Simulation summary

We ran r2SCAN meta-GGA on Ba4BiI5 (Immm) (+2.25% shear strain between [010] and [001]) and found that its CBM effective mass is 0.44 m_0.